Simulation summary

Ti2PdPtGe2 (P-4m2) | GGA-PBEsol | maximum phonon frequency at Γ (simulation cell): 286.4 cm^-1 | ΔH_mix relative to TiPtGe (F-43m) and TiPdGe (F-43m): 0.894 meV/atom
Ag3AlGaSr (P6_3/mmc) | r2SCAN meta-GGA | maximum phonon frequency at Γ (simulation cell): 267.9 cm^-1 | ΔH_mix relative to SrAg3Ga2 (P6/mmm) and SrAg3Al2 (P6/mmm): 4.908 meV/atom
ordered MgSe0.5S0.5 (P3m1), (1,1) superlattice | GGA-PBEsol | maximum phonon frequency at Γ (simulation cell): 331.3 cm^-1
Hf2S5Se3Sn2 (Cm) | r2SCAN+D3(BJ) | maximum phonon frequency at Γ (simulation cell): 332.8 cm^-1 | ΔH_mix relative to HfSnS4 (P3m1) and HfSnSe4 (P3m1): -5.399 meV/atom
ordered Zn0.25Cd0.75S (Pm-3m) | GGA-PBEsol | maximum phonon frequency at Γ (simulation cell): 270.9 cm^-1
HfNbSn (Fmm2) | MACE-MPA-0 (machine-learned potential) | maximum phonon frequency at Γ (simulation cell): 147.9 cm^-1 | ΔH_mix relative to Nb2Sn (I4/mmm) and Hf2Sn (I4/mmm): -24.58 meV/atom
BiAsS3 (Pmn21) | r2SCAN+D3(BJ) | maximum phonon frequency at Γ (simulation cell): 371.1 cm^-1
InLaOTe2 (Aem2) | GGA-PBEsol | maximum phonon frequency at Γ (simulation cell): 458.9 cm^-1
Hg3MgSSe3 (Pm) | r2SCAN meta-GGA | maximum phonon frequency at Γ (simulation cell): 319.6 cm^-1
Cl2F4GaTl (C2/m) | r2SCAN meta-GGA | maximum phonon frequency at Γ (simulation cell): 516.9 cm^-1
AgAl2Br8Cu (C2) | r2SCAN+D4 | maximum phonon frequency at Γ (simulation cell): 407.6 cm^-1
BrClN2Th2 (P4mm) | r2SCAN meta-GGA | maximum phonon frequency at Γ (simulation cell): 673.5 cm^-1 | ΔH_mix relative to ThNCl (P4/nmm) and ThNBr (P4/nmm): 6.305 meV/atom
FePbRh2 (I4/mmm) | PET-OMat-S (machine-learned potential) | maximum phonon frequency at Γ (simulation cell): 195.7 cm^-1
Mg2NbN3 (C2/m) | r2SCAN+D3(BJ)-ATM | maximum phonon frequency at Γ (simulation cell): 711.1 cm^-1
BeAu2SiSe4 (I-42m) | optPBE-vdW | maximum phonon frequency at Γ (simulation cell): 478.1 cm^-1
Ba4Cd3Sn4Zn (Imm2) | MACE-MPA-0 (machine-learned potential) | maximum phonon frequency at Γ (simulation cell): 147.0 cm^-1
CuLi2S3SeV (Cm) | r2SCAN meta-GGA | maximum phonon frequency at Γ (simulation cell): 497.7 cm^-1 | ΔH_mix relative to Cu3VS3Se (R3m) and Li3VS3Se (R3m): -3.721 meV/atom
Ba4O8SiSn (Pm) | HSE06 hybrid DFT | maximum phonon frequency at Γ (simulation cell): 881.6 cm^-1
Cu2GeSTe3Zn (Cm) | GGA-PBEsol | maximum phonon frequency at Γ (simulation cell): 304.1 cm^-1 | ΔH_mix relative to Cu2ZnGeTe4 (I-42m) and Cu2ZnGeS4 (I-42m): 23.26 meV/atom
W4S6TeSe (Cm) | HSE06+D3 | maximum phonon frequency at Γ (simulation cell): 439.0 cm^-1 | ΔH_mix relative to W2S3Se (Pm) and W2S3Te (Pm): 0.113 meV/atom
AlBaGa3O8Sr (P3) | GGA-PBEsol | maximum phonon frequency at Γ (simulation cell): 871.9 cm^-1
Cl3Cs2IPb (I4mm) | PET-OMAD-S (machine-learned potential) | maximum phonon frequency at Γ (simulation cell): 173.4 cm^-1
As2Sr3 (P-3m1) | GGA-PBEsol | maximum phonon frequency at Γ (simulation cell): 166.8 cm^-1
Cl4Pb5Si2Sr (C2/m) | HISS | maximum phonon frequency at Γ (simulation cell): 321.2 cm^-1